DFT results

NaSr3BiO6 [R-3c] | r²SCAN | ρ_calc: 5.84 g/cm³ | decomposition energy ΔE_d (compound minus competing phases): -55 meV/atom | cohesive energy (E_coh): 4.68 eV per atom
K3Cu4Se4 [Amm2] | r2SCAN+rVV10 | magnetization M: 0.00 μB per atom